First-principles data

Task: estimate the ωB97M-V/SMD//B3LYP-D4 result for the first transition state in the aqueous oxidation of the Si-C bond of Si(OH)3-CH3 (a cluster model of a low-k organosilicate) by peracetic acid (3 further explicit waters, etchant at 1 mol/L, multistep oxidation; at this point: Si-O forms).
Answer: Si-C Wiberg bond order (bond to the leaving group) 0.80, intrinsic atomic orbital charge on the central Si 1.80 e, intrinsic atomic orbital charge on the leaving C -0.93 e and Si-O Wiberg bond order (forming bond) 0.22

Q: What does ωB97M-V/SMD//B3LYP-D4 give for the second transition state in the aqueous cleavage of the Si-C bond of Si(OH)3-CH(SiH3)2 (a cluster model of SiC or SiCO) by water (3 further explicit waters, in pure water, associative path; at this point: Si-C breaks and 3 H transfers)?
A: The Si-C Wiberg bond order (bond to the leaving group) is 0.16, the intrinsic atomic orbital charge on the central Si is 1.90 e and the intrinsic atomic orbital charge on the leaving C is -1.39 e.

Task: estimate the ωB97M-V/SMD//B3LYP-D4 result for the intermediate in the aqueous cleavage of the Si-C bond of Si(OSiH3)3-CH3 (a cluster model of a low-k organosilicate) by water (helped by ethylenediamine) (3 further explicit waters, etchant at 1 mol/L, associative path; at this point: adduct).
Answer: Si-C Wiberg bond order (bond to the leaving group) 0.77, intrinsic atomic orbital charge on the central Si 1.74 e and intrinsic atomic orbital charge on the leaving C -0.91 e

Task: estimate the ωB97M-V/SMD//B3LYP-D4 result for the intermediate in the aqueous cleavage of the Si-C bond of Si(OH)3-CH2NH2 (a cluster model of a low-k film, as made or after a plasma) by HF (3 further explicit waters, etchant at 1 mol/L, associative path; at this point: adduct).
Answer: Si-C Wiberg bond order (bond to the leaving group) 0.69, intrinsic atomic orbital charge on the central Si 1.83 e, intrinsic atomic orbital charge on the leaving C -0.59 e and Si-F Wiberg bond order (new bond) 0.46

Q: What does ωB97M-V/SMD//B3LYP-D4 give for the first transition state in the aqueous cleavage of the Si-C bond of SiF3-CH2CH2SiH3 (a cluster model of SiC or SiCO) by water (3 further explicit waters, in pure water, associative path; at this point: Si-O forms and 2 H transfers)?
A: The Si-C Wiberg bond order (bond to the leaving group) is 0.74, the intrinsic atomic orbital charge on the central Si is 1.92 e, the intrinsic atomic orbital charge on the leaving C is -0.73 e and the Si-O Wiberg bond order (forming bond) is 0.51.

Q: What does ωB97M-V/SMD//B3LYP-D4 give for the intermediate in the aqueous cleavage of the Si-C bond of Si(OH)2F-CH2SiH3 (a cluster model of SiC or SiCO) by acid hydrolysis with H3O⁺ (3 further explicit waters, etchant at 1 mol/L, direct path with no adduct; at this point: with the bond whole)?
A: The Si-C Wiberg bond order (bond to the leaving group) is 0.46, the intrinsic atomic orbital charge on the central Si is 2.00 e and the intrinsic atomic orbital charge on the leaving C is -1.05 e.

Q: What does ωB97M-V/SMD//B3LYP-D4 give for the intermediate in the aqueous cleavage of the Si-C bond of SiF3-CH3 (a cluster model of a low-k organosilicate) by acid hydrolysis with H3O⁺ (6 further explicit waters, etchant at 1 mol/L, associative path; at this point: adduct)?
A: The Si-C Wiberg bond order (bond to the leaving group) is 0.79, the intrinsic atomic orbital charge on the central Si is 1.90 e, the intrinsic atomic orbital charge on the leaving C is -0.93 e and the Si-O Wiberg bond order (new bond) is 0.69.

Q: What does ωB97M-V/SMD//B3LYP-D4 give for the first intermediate in the aqueous cleavage of the Si-C bond of SiF3-CH2SiH3 (a cluster model of SiC or SiCO) by F⁻ (3 further explicit waters, etchant at 1 mol/L, associative path; at this point: adduct)?
A: The Si-C Wiberg bond order (bond to the leaving group) is 0.77, the intrinsic atomic orbital charge on the central Si is 1.94 e and the intrinsic atomic orbital charge on the leaving C is -1.13 e.

Q: What does ωB97M-V/SMD//B3LYP-D4 give for the intermediate in the aqueous cleavage of the Si-C bond of Si(OSiH3)3-CH3 (a cluster model of a low-k organosilicate) by water (helped by NH3) (3 further explicit waters, etchant at 1 mol/L, associative path; at this point: adduct)?
A: The Si-C Wiberg bond order (bond to the leaving group) is 0.77, the intrinsic atomic orbital charge on the central Si is 1.76 e and the intrinsic atomic orbital charge on the leaving C is -0.91 e.

Q: What does ωB97M-V/SMD//B3LYP-D4 give for the fourth transition state in the aqueous cleavage of the Si-C bond of SiF3-CH3 (a cluster model of a low-k organosilicate) by acid hydrolysis with H3O⁺ (3 further explicit waters, etchant at 1 mol/L, associative path; at this point: Si-O forms, Si-C breaks and 3 H transfers)?
A: The Si-C Wiberg bond order (bond to the leaving group) is 0.46, the intrinsic atomic orbital charge on the central Si is 2.00 e and the intrinsic atomic orbital charge on the leaving C is -0.89 e.

Q: What does ωB97M-V/SMD//B3LYP-D4 give for the third transition state in the aqueous cleavage of the Si-C bond of Si(OSiH3)(OH)2-CH3 (a cluster model of a low-k organosilicate) by water (3 further explicit waters, in pure water, associative path; at this point: Si-C breaks and 2 H transfers)?
A: The Si-C Wiberg bond order (bond to the leaving group) is 0.37, the intrinsic atomic orbital charge on the central Si is 1.83 e and the intrinsic atomic orbital charge on the leaving C is -0.96 e.

Q: What does ωB97M-V/SMD//B3LYP-D4 give for the first transition state in the aqueous cleavage of the Si-C bond of SiF-CH2 at a corner of the cage Si4(CH2)6, whose other corners bear H (a cluster model of SiC) by HF2⁻ (3 further explicit waters, etchant at 1 mol/L, associative path; at this point: Si-F forms)?
A: The Si-C Wiberg bond order (bond to the leaving group) is 0.72, the intrinsic atomic orbital charge on the central Si is 1.60 e, the intrinsic atomic orbital charge on the leaving C is -1.10 e and the Si-F Wiberg bond order (forming bond) is 0.24.

Q: What does ωB97M-V/SMD//B3LYP-D4 give for the intermediate in the aqueous cleavage of the Si-C bond of Si(OSiH3)(OH)2-CH3 (a cluster model of a low-k organosilicate) by acid hydrolysis with H3O⁺ (3 further explicit waters, etchant at 1 mol/L, dissociative path; at this point: with the bond broken and nothing in its place)?
A: The Si-C Wiberg bond order (bond to the leaving group) is 0.04, the intrinsic atomic orbital charge on the central Si is 2.00 e and the intrinsic atomic orbital charge on the leaving C is -0.70 e.

Q: What does ωB97M-V/SMD//B3LYP-D4 give for the second transition state in the aqueous cleavage of the Si-C bond of Si(OH)3-CH2SiH3 (a cluster model of SiC or SiCO) by HF2⁻ (no further explicit waters, etchant at 1 mol/L, associative path; at this point: Si-C breaks and H transfer)?
A: The Si-C Wiberg bond order (bond to the leaving group) is 0.18, the intrinsic atomic orbital charge on the central Si is 1.95 e and the intrinsic atomic orbital charge on the leaving C is -1.22 e.

Task: estimate the ωB97M-V/SMD//B3LYP-D4 result for the second transition state in the aqueous cleavage of the Si-C bond of Si(OH)3-CH2SiH3 (a cluster model of SiC or SiCO) by HF (no further explicit waters, etchant at 1 mol/L, associative path; at this point: Si-C breaks and H transfer).
Answer: Si-C Wiberg bond order (bond to the leaving group) 0.39, intrinsic atomic orbital charge on the central Si 1.92 e and intrinsic atomic orbital charge on the leaving C -1.14 e

Q: What does ωB97M-V/SMD//B3LYP-D4 give for the transition state in the aqueous cleavage of the Si-C bond of Si(CH3)3-CH3 (a cluster model of a low-k organosilicate) by HF2⁻ (3 further explicit waters, etchant at 1 mol/L, direct path with no adduct; at this point: Si-F forms, Si-C breaks and H transfer)?
A: The Si-C Wiberg bond order (bond to the leaving group) is 0.41, the intrinsic atomic orbital charge on the central Si is 1.46 e, the intrinsic atomic orbital charge on the leaving C is -0.92 e and the Si-F Wiberg bond order (forming bond) is 0.31.

Task: estimate the ωB97M-V/SMD//B3LYP-D4 result for the first intermediate in the aqueous cleavage of the Si-C bond of SiF3-CH(SiH3)2 (a cluster model of SiC or SiCO) by OH⁻ (3 further explicit waters, etchant at 1 mol/L, associative path; at this point: adduct).
Answer: Si-C Wiberg bond order (bond to the leaving group) 0.71, intrinsic atomic orbital charge on the central Si 1.91 e, intrinsic atomic orbital charge on the leaving C -1.30 e and Si-O Wiberg bond order (new bond) 0.69

Q: What does ωB97M-V/SMD//B3LYP-D4 give for the intermediate in the aqueous cleavage of the Si-C bond of Si(OH)3-CH(SiH3)2 (a cluster model of SiC or SiCO) by HF (3 further explicit waters, etchant at 1 mol/L, associative path; at this point: adduct)?
A: The Si-C Wiberg bond order (bond to the leaving group) is 0.69, the intrinsic atomic orbital charge on the central Si is 1.82 e, the intrinsic atomic orbital charge on the leaving C is -1.30 e and the Si-F Wiberg bond order (new bond) is 0.44.

Q: What does ωB97M-V/SMD//B3LYP-D4 give for the first transition state in the aqueous cleavage of the Si-C bond of Si(OH)3-CH(SiH3)2 (a cluster model of SiC or SiCO) by F⁻ (3 further explicit waters, etchant at 1 mol/L, associative path; at this point: Si-F forms)?
A: The Si-C Wiberg bond order (bond to the leaving group) is 0.73, the intrinsic atomic orbital charge on the central Si is 1.80 e, the intrinsic atomic orbital charge on the leaving C is -1.29 e and the Si-F Wiberg bond order (forming bond) is 0.23.

Task: estimate the ωB97M-V/SMD//B3LYP-D4 result for the first transition state in the aqueous cleavage of the Si-C bond of SiF3-CH3 (a cluster model of a low-k organosilicate) by OH⁻ (1 further explicit water, etchant at 1 mol/L, associative path; at this point: Si-O forms and H transfer).
Answer: Si-C Wiberg bond order (bond to the leaving group) 0.85, intrinsic atomic orbital charge on the central Si 2.01 e, intrinsic atomic orbital charge on the leaving C -0.96 e and Si-O Wiberg bond order (forming bond) 0.06

Task: estimate the ωB97M-V/SMD//B3LYP-D4 result for the second transition state in the aqueous cleavage of the Si-C bond of Si(CH2SiH3)2(OH)-CH2SiH3 (a cluster model of SiC or SiCO) by HF2⁻ (3 further explicit waters, etchant at 1 mol/L, associative path; at this point: Si-C breaks and H transfer).
Answer: Si-C Wiberg bond order (bond to the leaving group) 0.18, intrinsic atomic orbital charge on the central Si 1.71 e and intrinsic atomic orbital charge on the leaving C -1.20 e

Q: What does ωB97M-V/SMD//B3LYP-D4 give for the third transition state in the aqueous cleavage of the Si-C bond of SiF3-CH3 (a cluster model of a low-k organosilicate) by water (2 further explicit waters, in pure water, associative path; at this point: Si-C breaks and 2 H transfers)?
A: The Si-C Wiberg bond order (bond to the leaving group) is 0.45, the intrinsic atomic orbital charge on the central Si is 1.99 e and the intrinsic atomic orbital charge on the leaving C is -0.88 e.

Task: estimate the ωB97M-V/SMD//B3LYP-D4 result for Si(OH)3-CH2Cl in water (dash indicates the target bond, before onset of attack).
Answer: Si-C Wiberg bond order (bond to the leaving group) 0.73, intrinsic atomic orbital charge on the central Si 1.87 e, intrinsic atomic orbital charge on the leaving C -0.72 e, HOMO energy -10.399 eV and LUMO energy (may be a diffuse state) 0.659 eV

Task: estimate the ωB97M-V/SMD//B3LYP-D4 result for the second transition state in the aqueous oxidation of the Si-C bond of Si(OH)3-CH3 (a cluster model of a low-k organosilicate) by peracetic acid (3 further explicit waters, etchant at 1 mol/L, multistep oxidation; at this point: C-O forms, Si-C breaks, O-O breaks and H transfer) (remark: probably too high, as this functional overestimates saddles with a long O-O bond).
Answer: Si-C Wiberg bond order (bond to the leaving group) 0.51, intrinsic atomic orbital charge on the central Si 1.81 e and intrinsic atomic orbital charge on the leaving C -0.80 e